Calculated properties

compound & symmetry & case & functional & remark & result \\
\hline
cuprite Cu$_{2}$O & - & substitutional Y on the Cu site, chemical potentials referenced to the elemental phases & rev-vdW-DF2 with HSE06 band edges & not converged with the cell's size; not checked against measurements & ΔH$_{f}$ (E$_{F}$ = E$_{VBM}$ + E$_{g}$/2) -3.14 eV; favored charge state for the Fermi level at the gap center 2 e \\
Ta$_{3}$N$_{5}$ & Cmcm & interstitial Cu, chemical potentials referenced to the elemental phases & HSE06 & a lower state may be missing; not checked against measurements & ΔH$_{f}$ (E$_{F}$ = E$_{VBM}$ + E$_{g}$/2) 0.17 eV; favored charge state for the Fermi level at the gap center 1 e; formation energy in the +3 charge state with the Fermi level at the valence band maximum -1.63 eV; formation energy in the +2 charge state with the Fermi level at the valence band maximum -1.52 eV; formation energy in the +1 charge state with the Fermi level at the valence band maximum -0.96 eV \\
CuAu-I AlGaAs$_{2}$ & - & substitutional Hf on the Al site, atomically ordered alloy, each species in equilibrium with its pure elemental phase & HSE06 & a hybrid suits this metal reservoir poorly; not checked against measurements & ΔH$_{f}$ (E$_{F}$ = E$_{VBM}$ + E$_{g}$/2) 1.02 eV; favored charge state for the Fermi level at the gap center 1 e; formation energy in the +1 charge state with the Fermi level at the valence band maximum 0.10 eV; formation energy in the 0 charge state with the Fermi level at the valence band maximum 1.55 eV \\
ScAl7N8 & Cm & Ti on Sc's site, an ordered alloy, with the pure elements as reservoirs & r2SCAN with HSE06 band edges & not checked against measurements & ΔH$_{f}$ (E$_{F}$ = E$_{VBM}$ + E$_{g}$/2) -0.17 eV; favored charge state for the Fermi level at the gap center 1 e \\
bixbyite In$_{2}$O$_{3}$ & Ia$\bar{3}$ & substitutional Er on the In site, 24d site, coordinated by 6 O at 2.19 Å on average, elemental reservoirs & r2SCAN with HSE06 band edges & the guest's 4f shell is frozen; not checked against measurements & ΔH$_{f}$ (E$_{F}$ = E$_{VBM}$ + E$_{g}$/2) -4.66 eV; favored charge state for the Fermi level at the gap center 0.00 e \\
3C-SiC & F$\bar{4}$3m & interstitial Fe, chemical potentials referenced to the elemental phases & r2SCAN with HSE06 band edges & a lower state may be missing; not checked against measurements & ΔH$_{f}$ (E$_{F}$ = E$_{VBM}$ + E$_{g}$/2) 4.70 eV; favored charge state for the Fermi level at the gap center 2 e \\
rhombohedral MoS$_{2}$ & - & interstitial F, chemical potentials referenced to the elemental phases & rev-vdW-DF2 with HSE06 band edges & a lower state may be missing; not checked against measurements & ΔH$_{f}$ (E$_{F}$ = E$_{VBM}$ + E$_{g}$/2) -0.74 eV; favored charge state for the Fermi level at the gap center -1 e \\
zinc-blende CdS & F$\bar{4}$3m & substitutional Ti on the Cd site, chemical potentials referenced to the elemental phases & rev-vdW-DF2 with HSE06 band edges & not checked against measurements & ΔH$_{f}$ (E$_{F}$ = E$_{VBM}$ + E$_{g}$/2) -1.50 eV; favored charge state for the Fermi level at the gap center 2 e \\
c-BN & - & interstitial Ti, chemical potentials referenced to the elemental phases & rev-vdW-DF2 with HSE06 band edges & a lower state may be missing; an unsure finite-size correction; not checked against measurements & ΔH$_{f}$ (E$_{F}$ = E$_{VBM}$ + E$_{g}$/2) 15.17 eV; favored charge state for the Fermi level at the gap center 2 e \\
rutile TiO2 & P42/mnm & N on O's site, with the pure elements as reservoirs & rev-vdW-DF2 with HSE06 band edges & not checked against measurements & ΔH$_{f}$ (E$_{F}$ = E$_{VBM}$ + E$_{g}$/2) 4.39 eV; favored charge state for the Fermi level at the gap center -1 e \\
ferroelectric NbLiO$_{3}$ & R3c & interstitial Mo, chemical potentials referenced to the elemental phases & rev-vdW-DF2 with HSE06 band edges & a lower state may be missing; an unsure finite-size correction; the guest may have taken a host atom's site; not checked against measurements & ΔH$_{f}$ (E$_{F}$ = E$_{VBM}$ + E$_{g}$/2) -2.48 eV; favored charge state for the Fermi level at the gap center 6 e \\
GeSi$_{3}$ & P$\bar{4}$m2 & substitutional Zn on the Ge site, atomically ordered alloy, each species in equilibrium with its pure elemental phase & r2SCAN with HSE06 band edges & not checked against measurements & ΔH$_{f}$ (E$_{F}$ = E$_{VBM}$ + E$_{g}$/2) 1.96 eV; favored charge state for the Fermi level at the gap center -2 e \\
cubic CeO$_{2}$ & - & substitutional Ba on the Ce site, chemical potentials referenced to the elemental phases & rev-vdW-DF2 with HSE06 band edges & not checked against measurements & ΔH$_{f}$ (E$_{F}$ = E$_{VBM}$ + E$_{g}$/2) 5.57 eV; favored charge state for the Fermi level at the gap center -2 e \\
B1 MgO & - & substitutional Fe on the Mg site, chemical potentials referenced to the elemental phases & HSE06 & a hybrid suits this metal reservoir poorly; not checked against measurements & ΔH$_{f}$ (E$_{F}$ = E$_{VBM}$ + E$_{g}$/2) 2.57 eV; favored charge state for the Fermi level at the gap center 0.00 e; formation energy in the +2 charge state with the Fermi level at the valence band maximum -0.51 eV; formation energy in the +1 charge state with the Fermi level at the valence band maximum -0.38 eV; formation energy in the 0 charge state with the Fermi level at the valence band maximum 2.57 eV; formation energy in the -1 charge state with the Fermi level at the valence band maximum 8.61 eV \\
cubic TiSrO$_{3}$ & - & substitutional Na on the Sr site, chemical potentials referenced to the elemental phases & r2SCAN with HSE06 band edges & not checked against measurements & ΔH$_{f}$ (E$_{F}$ = E$_{VBM}$ + E$_{g}$/2) 3.87 eV; favored charge state for the Fermi level at the gap center -1 e \\
HfSiO$_{4}$ & I4$_{1}$/amd & substitutional Ti on the Si site, chemical potentials referenced to the elemental phases & HSE06 & a hybrid suits this metal reservoir poorly; not checked against measurements & ΔH$_{f}$ (E$_{F}$ = E$_{VBM}$ + E$_{g}$/2) 0.12 eV; favored charge state for the Fermi level at the gap center 0.00 e; formation energy in the +2 charge state with the Fermi level at the valence band maximum -0.11 eV; formation energy in the 0 charge state with the Fermi level at the valence band maximum 0.12 eV; formation energy in the -1 charge state with the Fermi level at the valence band maximum 5.71 eV; formation energy in the -2 charge state with the Fermi level at the valence band maximum 12.78 eV \\
cubic ZnTe & - & substitutional S on the Te site, chemical potentials referenced to the elemental phases & r2SCAN+rVV10 with HSE06 band edges & not checked against measurements & ΔH$_{f}$ (E$_{F}$ = E$_{VBM}$ + E$_{g}$/2) -0.49 eV; favored charge state for the Fermi level at the gap center 0.00 e \\
rhombohedral GeTe & - & interstitial Zn, chemical potentials referenced to the elemental phases & HSE06 & a lower state may be missing; not checked against measurements & ΔH$_{f}$ (E$_{F}$ = E$_{VBM}$ + E$_{g}$/2) 1.41 eV; favored charge state for the Fermi level at the gap center 2 e; formation energy in the +2 charge state with the Fermi level at the valence band maximum 0.68 eV; formation energy in the 0 charge state with the Fermi level at the valence band maximum 1.57 eV \\
ZB InAs & - & substitutional Pd on the In site, chemical potentials referenced to the elemental phases & HSE06 & a lower state may be missing; a hybrid suits this metal reservoir poorly; not checked against measurements & ΔH$_{f}$ (E$_{F}$ = E$_{VBM}$ + E$_{g}$/2) 1.89 eV; favored charge state for the Fermi level at the gap center 0.00 e; formation energy in the 0 charge state with the Fermi level at the valence band maximum 1.89 eV \\
TiZrPb$_{2}$O$_{6}$ & R3m & interstitial Cu, chemical potentials referenced to the elemental phases & rev-vdW-DF2 with HSE06 band edges & a lower state may be missing; not checked against measurements & ΔH$_{f}$ (E$_{F}$ = E$_{VBM}$ + E$_{g}$/2) 1.70 eV; favored charge state for the Fermi level at the gap center 1 e \\
MgAl2O4 spinel & Fd-3m & H on O's site, with the pure elements as reservoirs & rev-vdW-DF2 with HSE06 band edges & not checked against measurements & ΔH$_{f}$ (E$_{F}$ = E$_{VBM}$ + E$_{g}$/2) 4.90 eV; favored charge state for the Fermi level at the gap center 1 e \\
diamond-cubic Ge & Fd$\bar{3}$m & Pt on a lattice site, chemical potentials referenced to the elemental phases & HSE06 & an unsure finite-size correction; a hybrid suits this metal reservoir poorly; not checked against measurements & ΔH$_{f}$ (E$_{F}$ = E$_{VBM}$ + E$_{g}$/2) 0.41 eV; favored charge state for the Fermi level at the gap center 0.00 e; formation energy in the 0 charge state with the Fermi level at the valence band maximum 0.41 eV; formation energy in the -1 charge state with the Fermi level at the valence band maximum 0.90 eV; formation energy in the -2 charge state with the Fermi level at the valence band maximum 1.66 eV \\
WO$_{3}$ & P2$_{1}$/c & interstitial F, chemical potentials referenced to the elemental phases & r2SCAN with HSE06 band edges & a lower state may be missing; not checked against measurements & ΔH$_{f}$ (E$_{F}$ = E$_{VBM}$ + E$_{g}$/2) -0.37 eV; favored charge state for the Fermi level at the gap center 2 e \\
zinc-blende ZnSe & F-43m & Mg on Zn's site, with the pure elements as reservoirs & rev-vdW-DF2 with HSE06 band edges & not checked against measurements & ΔH$_{f}$ (E$_{F}$ = E$_{VBM}$ + E$_{g}$/2) -1.03 eV; favored charge state for the Fermi level at the gap center 0.00 e \\